Calculated properties

We ran r2SCAN+rVV10 on Rb2TiTeO6 (Fm-3m) and found that its E_f is -2.06 eV per atom.
When CeCuAl4 (Cmcm) is calculated with r2SCAN, the E_f is -0.40 eV per atom.
We ran PBEsol on Ca2Ga7Pd (P-4m2, tetragonal) and found that its E_f is -0.49 eV per atom.
When CuGe3Y2 (Fmmm, orthorhombic) is calculated with r2SCAN+rVV10, the E_f is -0.76 eV per atom.
When CoCuSc2Sn2 (P3m1, trigonal) is calculated with r2SCAN, the E_f is -0.50 eV per atom.
We ran r2SCAN+rVV10 on BaIBr (Pnma) and found that its E_f is -2.37 eV per atom.
We ran r2SCAN on Fe2InSc6 (Immm, orthorhombic) and found that its E_f is -0.17 eV per atom.
When hexagonal BeLiSb is calculated with HSE06+D3, the E_f is -0.38 eV per atom.
When Cd3SSe2 (Cc, monoclinic) is calculated with r2SCAN, the E_f is -0.78 eV per atom.
We ran r2SCAN on In2Se6Zn3 (R3, rhombohedral) and found that its E_f is -0.77 eV per atom.
We ran r2SCAN+rVV10 on SnO (Cmcm) and found that its E_f is -1.23 eV per atom. As measured, SnO (P4/nmm) has a formation enthalpy of -67.7 kcal/mol (291 K).
When ZnInPS (R3m) is calculated with HSE06+D3, the E_f is -0.56 eV per atom.
When Li2Te3Th (C2/m, monoclinic) is calculated with r2SCANh, the E_f is -1.37 eV per atom.
We ran r2SCAN on NiRuF6 (R-3) and found that its E_f is -2.09 eV per atom.
We ran r2SCAN+rVV10 on BaTiSe3 (P63/mmc) and found that its E_f is -1.77 eV per atom.
When Sc4Sb3Te (Cmmm) is calculated with r2SCAN+rVV10, the E_f is -1.21 eV per atom.
When Bi3AsSe3 (P21/m) is calculated with HSE06, the E_f is -0.23 eV per atom.
We ran r2SCAN on BaCu8P4 (I4/m, tetragonal) and found that its E_f is -0.35 eV per atom.
We ran r2SCAN on LiHoRh2 (Fm-3m) and found that its E_f is -0.56 eV per atom.
When RuMo2Se4 (P-1) is calculated with r2SCAN+rVV10, the E_f is -0.66 eV per atom.
When rubidium tantalate (R3m, rhombohedral) is calculated with r2SCAN, the E_f is -2.84 eV per atom.
When ordered CdTe0.8Se0.2 (R3m, rhombohedral) is calculated with r2SCAN+rVV10, the E_f is -0.55 eV per atom.
We ran r2SCAN on BTaW (P4/mbm, tetragonal) and found that its E_f is -0.48 eV per atom.
When BaLi2SnTe4 (I-42m, tetragonal) is calculated with HSE06, the E_f is -1.05 eV per atom.
We ran HSE06+D3 on ordered AgIn0.5Al0.5Se2 (I-4, tetragonal) and found that its E_f is -0.59 eV per atom.
When YSe5 (Cmcm) is calculated with r2SCAN+D4, the E_f is -0.74 eV per atom.
We ran r2SCAN+rVV10 on Ba3Ga3N5 (C2/c, monoclinic) and found that its E_f is -0.77 eV per atom.
When NbO6RbTe (Imma, orthorhombic) is calculated with r2SCAN, the E_f is -2.06 eV per atom.
When SrZn2O3 (Immm) is calculated with r2SCAN, the E_f is -2.06 eV per atom.
We ran HSEsol on CdZn2Te3 (Imm2) and found that its E_f is -0.56 eV per atom.
When Sr2Au3Ga (Cm) (no spin) is calculated with r2SCAN, the E_f is -0.75 eV per atom.
We ran r2SCAN on Bi3O12SbW2 (P1, triclinic) and found that its E_f is -1.83 eV per atom.